PET-OMat-S (machine-learned potential) run on orthorhombic Ag₂AlBaSn [Imm2] finished: VRH shear modulus G = 15.37 GPa, Hill-averaged Young's modulus = 41.38 GPa, Poisson's ratio from the Hill-averaged bulk and shear moduli = 0.346, polycrystalline longitudinal elastic wave velocity vl = 3.208 km s⁻¹, vt (polycrystal) = 1.556 km s⁻¹, θD from the mean sound velocity = 175.5 K
PET-MAD-S 1.6 (machine-learned potential) run on tetragonal CuRu₂Ti₃ [P4/mmm] finished: atomic volume = 14.5 Å³/atom
evGW0@r²SCAN run on orthorhombic Cd₃S₂Se [Cmc2₁] finished: calculated bandgap = 2.15 eV
BEEF-vdW run on tetragonal Co₂Ge₂Y [I4/mmm], biaxially strained by -1.5% in the (001) plane (remark: without LO-TO splitting) finished: maximum zone-center phonon frequency (no LO-TO splitting) = 305 cm-1
DFT (PBEsol) run on orthorhombic MgS₂SeZn₂ [Imm2] finished: directionally averaged hole effective mass (harmonic mean) = 0.445 mₑ, VRH shear modulus G = 24.88 GPa, Hill-averaged Young's modulus = 66.36 GPa, Poisson's ratio from the Hill-averaged bulk and shear moduli = 0.333, polycrystalline longitudinal elastic wave velocity vl = 5.072 km s⁻¹
MACE-MPA-0 (machine-learned potential) run on tetragonal Co₂FeMg₄ [I4/mmm] finished: lowest zone-centre optic mode frequency (negative when imaginary) = -102.4 cm-1
MACE-MPA-0 (machine-learned potential) run on orthorhombic AgMo₃ [Immm] finished: VRH shear modulus G = 57.03 GPa, Hill-averaged Young's modulus = 154.8 GPa, Poisson's ratio from the Hill-averaged bulk and shear moduli = 0.357, polycrystalline longitudinal elastic wave velocity vl = 5.044 km s⁻¹, vt (polycrystal) = 2.375 km s⁻¹, θD from the mean sound velocity = 314.2 K
r²SCAN+D3(BJ) run on tetragonal AlGaSe₄Sr [P4/nbm] finished: calculated bandgap = 2.28 eV
HSE06 hybrid DFT run on cubic KNaSnSr [F4̄3m] finished: calculated Eg (direct) = 1.318 eV
AM05 run on Cs3KMoWO8 [P3m1] finished: atomic volume = 21.6 Å³/atom
HSE06 hybrid DFT run on rhombohedral AlIn₃Se₆ [R3], biaxially strained by +0.75% in the (0001) plane finished: calculated bandgap = 0.41 eV
r2SCAN meta-GGA run on KMg4As3 [P4/mmm] finished: lowest zone-centre optic mode frequency (negative when imaginary) = 38.15 cm-1
HISS run on Sr2N2Cl [C2/c], -3% biaxial strain in the (001) plane finished: average DOS within approximately ±0.2 eV of the Fermi level = 0.104 states/eV per atom, E(ε) − E(0) = 11.69 meV per atom, average in-plane stress (σxx + σyy)/2 (tensile > 0) = -3.548 GPa
DFT (PBEsol) run on tetragonal AlHf₄Pb [I422] finished: average DOS within approximately ±0.4 eV of the Fermi level = 0.709 states/eV per atom, max. Γ phonon freq. (computed cell) = 372.9 cm-1
PET-OMAD-S (machine-learned potential) run on orthorhombic CdSe₃TeZn₃ [Pmm2] finished: atomic volume = 25.1 Å³/atom
DFT (PBEsol) run on CaLaPdZn2 [Imm2] finished: lowest zone-centre optic mode frequency (negative when imaginary) = 76.82 cm-1
TM run on L12 HfIr₃ finished: average DOS within approximately ±0.4 eV of the Fermi level = 0.693 states/eV per atom
SevenNet-l3i5 (machine-learned potential) run on cubic Co₂InSc [Fm3̄m] finished: polycrystalline longitudinal elastic wave velocity vl = 4.656 km s⁻¹, vt (polycrystal) = 1.722 km s⁻¹, θD from the mean sound velocity = 235.7 K
DFT (PBEsol) run on Ni2SnSb [P-6m2] finished: ρ(300 K) = 7.6 μΩ-cm
DFT (PBEsol) run on MgCd5ZnTe7 [R3m] finished: directionally averaged hole effective mass (harmonic mean) = 0.195 mₑ, VRH shear modulus G = 14.46 GPa, Hill-averaged Young's modulus = 38.84 GPa, elastic modulus C11 = 63.87 GPa, elastic modulus C12 = 31.21 GPa
MACE-MPA-0 (machine-learned potential) run on monoclinic Ag₂AuC₆Na₃ [C2/m] finished: atomic volume = 19.1 Å³/atom
WC run on cubic CuNi₄W [F4̄3m] finished: average DOS within approximately ±0.2 eV of the Fermi level = 0.937 states/eV per atom
DFT-LDA run on rhombohedral In₂O₆SiZn [R3] finished: calculated bandgap = 1.87 eV
PET-MAD-S 1.6 (machine-learned potential) run on orthorhombic CdS₂Te₂Zn₃ [Amm2] finished: vt (polycrystal) = 2.138 km s⁻¹, θD from the mean sound velocity = 242.5 K